First-principles data

[r2SCAN, at 0 K, by one route] LuMgMoNaO₆ (space group #4): spontaneous polarisation = 22.5 μC/cm²
[r2SCAN with the gap of HSE06, with independent particles] cubic NiSe₂: film's extinction coefficient k at 365 nm = 1.75, film's refractive index n at 365 nm = 3.39
[G0W0 from r2SCAN] Li₂O₄S (space group #14): calculated excess of the least direct gap over the band gap by G0W0, before the exciton = 0.00 eV
[DFT (r2SCAN)] N₈Sc₅Ti₃ (space group #166): volume = 10.5 Å³/atom
[r2SCANh] BaO₁₃Ti₆ (space group #12) (remark: without LO-TO splitting): top optical phonon = 995 cm-1
[DFT (r2SCAN)] B₄MnW₃ (space group #25): density = 13.55 g/cm³, energy above competing phases = 5 meV/atom, cohesive energy = 6.89 eV/atom, states at Fermi level = 0.30 per eV per atom
[DFT (r2SCAN)] scheelite-type GeHfO₄: density = 8.44 g/cm³, energy above competing phases = -18 meV/atom, cohesive energy = 6.43 eV/atom
[DFT (r2SCAN)] In₂O₅Zn₂ (space group #8): energy of formation = -1.66 eV/atom
[DFT (r2SCAN)] NdO₄Ta (space group #14): lattice thermal conductivity in its best direction at 300 K by the Boltzmann equation in r2SCAN = 4.39 W/(m K)
[r2SCANh] SmTe₂Tl (space group #166) (remark: 4f levels left out): calculated band gap = 1.28 eV
[DFT (r2SCAN)] Fe₈Mn (space group #148), (011̄2) facet: surface energy = 2.39 J/m2
[G0W0 from r2SCAN (with r2SCAN's spin-orbit coupling added)] SrCaPb (space group Pnma): calculated least direct gap by G0W0 with spin-orbit coupling = 0.61 eV, calculated excess of the least direct gap over the band gap by G0W0 with spin-orbit coupling = 0.00 eV
[DFT (r2SCAN)] ordered Zr₀.₅Ti₀.₅W₂ (space group #216): density = 13.55 g/cm³, energy above competing phases = 65 meV/atom, cohesive energy = 7.08 eV/atom, states at Fermi level = 0.38 per eV per atom
[hybrid DFT (HSE06)] CuGaGeS₄ (space group #82): calculated band gap = 2.83 eV
[DFT (r2SCAN)] AlHf₄Os₅ (space group #123), (105) facet: work function = 4.60 eV
[hybrid DFT (HSE06)] RbCaCl3 (space group R-3c): calculated band gap = 6.70 eV
[r2SCAN+rVV10] Al₄CdMnS₈ (space group #81) (remark: without scattering by spins): lattice thermal conductivity along a at 300 K by the Boltzmann equation in r2SCAN = 6.15 W/(m K), lattice thermal conductivity along b at 300 K by the Boltzmann equation in r2SCAN = 6.15 W/(m K), lattice thermal conductivity along c at 300 K by the Boltzmann equation in r2SCAN = 5.34 W/(m K), mean lattice thermal conductivity with one isotope of each element at 300 K by the Boltzmann equation in r2SCAN = 5.96 W/(m K), lattice thermal conductivity in its best direction at 300 K by the Boltzmann equation in r2SCAN = 6.15 W/(m K)
[r2SCAN+rVV10] Bi2Sb2Te3 (space group R-3m): density = 7.42 g/cm³, energy above competing phases = 95 meV/atom, cohesive energy = 2.70 eV/atom, states at Fermi level = 0.04 per eV per atom
[r2SCAN+U] BeFe₂O₄ (space group #62) (remark: without scattering by spins): lattice thermal conductivity along a at 300 K by the Boltzmann equation in r2SCAN+U = 8.14 W/(m K), lattice thermal conductivity along b at 300 K by the Boltzmann equation in r2SCAN+U = 11.42 W/(m K), lattice thermal conductivity along c at 300 K by the Boltzmann equation in r2SCAN+U = 12.58 W/(m K), lattice thermal conductivity in its best direction at 300 K by the Boltzmann equation in r2SCAN+U = 12.58 W/(m K), mean lattice thermal conductivity with one isotope of each element at 300 K by the Boltzmann equation in r2SCAN+U = 10.77 W/(m K)
[DFT (r2SCAN)] HfZr2N (space group P63/mmc): net moment = 0.00 μB/atom
[Boltzmann equation in r2SCAN, with P's mass set to 121.8] Be2Si2Sb3P (space group C2), temperature: 300, mass of: P, mass: 121.8: share of the lattice thermal conductivity that is tunnelling between modes at 300 K by the Boltzmann equation in r2SCAN, with one element's mass changed = 0.04 %, share of the heat-carrying phonons' scattering that is by four-phonon collisions at 300 K by the Boltzmann equation in r2SCAN, with one element's mass changed = 16.7 %, free path beyond which half of the heat is carried at 300 K by the Boltzmann equation in r2SCAN, with one element's mass changed = 240.7 nm, lattice thermal conductivity along a at 300 K by the Boltzmann equation in r2SCAN, with one element's mass changed = 71.32 W/(m K), lattice thermal conductivity along b at 300 K by the Boltzmann equation in r2SCAN, with one element's mass changed = 70.37 W/(m K), lattice thermal conductivity along c at 300 K by the Boltzmann equation in r2SCAN, with one element's mass changed = 74.44 W/(m K)
[DFT (r2SCAN)] CeO₅V₂ (space group #55): energy of formation = -3.07 eV/atom
[Boltzmann equation in PET-MAD, on a structure that the potential relaxed and DFT didn't] tetradymite-type Sb2Te2Se (space group R-3m), temperature: 300: share of the lattice thermal conductivity that is tunnelling between modes at 300 K by the Boltzmann equation in a learned potential = 11.99 %, share of the heat-carrying phonons' scattering that is by four-phonon collisions at 300 K by the Boltzmann equation in a learned potential = 10.4 %, free path beyond which half of the heat is carried at 300 K by the Boltzmann equation in a learned potential = 23.1 nm, lattice thermal conductivity along a at 300 K by the Boltzmann equation in a learned potential = 2.22 W/(m K), lattice thermal conductivity along b at 300 K by the Boltzmann equation in a learned potential = 2.22 W/(m K), lattice thermal conductivity along c at 300 K by the Boltzmann equation in a learned potential = 0.54 W/(m K)
[HSEsol] Ca2PdH4 (space group Pnma) (remark: without LO-TO splitting): top optical phonon = 1633 cm-1